First-principles data

Sr2AgAuAs2 in P-6m2 by r²SCAN+rVV10 => stiffness matrix element C11 145 GPa, stiffness matrix element C12 58.5 GPa, stiffness matrix element C13 27.7 GPa, stiffness matrix element C33 79.2 GPa, stiffness matrix element C44 31.5 GPa